DFT results

cubic Mn3B7O13I boracite by r2SCAN+U -> total magnetic moment per atom 0.00 Bohr magnetons per atom